Computed values

When Hf2Co3Ni4 (C2/m) (-2.4% biaxial strain in the (010) plane) is calculated with WC, the net moment is 0.3 μB/atom.

We ran LDA on orthorhombic IrRuNb2O8 (Imm2) and found that its net moment is 0.0 μB/atom.

When orthorhombic CoCdF5 (Immm) (ferromagnetic) is calculated with PBEsol, the net moment is 0.5 μB/atom.

We ran PBEsol+SOC on monoclinic Pd2Co (C2/m) (AFM, alternating (010) planes) and found that its net moment is 0.0 μB/atom.

When monoclinic CoAuNa2O4 (Pm) (at a pressure of 8 GPa) is calculated with DD-r²SCANH, the net moment is 0.0 μB/atom.

When CoCu5 (C2/m) is calculated with MS2, the net moment is 0.3 μB/atom.

When orthorhombic CoCuRu (Pmm2) is calculated with PBEsol, the net moment is 0.5 μB/atom.

When vanadium(IV) oxide(R) (↑↑↓↓ spin order) is calculated with WC, the net moment is 0.0 μB/atom.